Calculated properties

r2SCAN run on NiCuSi2 (Pmmn) finished: magnetic moment = 0.0 μB/atom